{"formula": "Zn3Pb2SiP6", "sg": "C2", "xc": "r²SCAN", "formation energy [eV per atom]": -0.2}